| compound | space group | functional | energy of mixing from Y2Zn2Pb and Y2Zn2Al in the P4/mbm structure [meV/atom] |
|---|---|---|---|
| Y4Zn4AlPb | P4/m, no. 83 | r²SCAN | -15.20 |